Q: What does r2SCAN give for Al2As3PSr3 (space group C2) ([100] axis strained uniaxially by -1.2%)?
A: The lowest zone-center optical phonon frequency (negative if imaginary) is 58.44 cm^-1.

Task: estimate the HSE06 result for AgAl4Ca (space group F-43m).
Answer: theoretical band-gap energy 0.00 eV

Task: estimate the r2SCAN+D3(BJ) result for InGa3Se4I4 (space group P1).
Answer: formation energy from the elements -0.75 eV/atom

Task: estimate the LDA result for CuAgIn2Se2Te2 (space group P1) (remark: doubtful: it includes the strain energy of another functional's geometry).
Answer: formation energy from the elements -0.27 eV/atom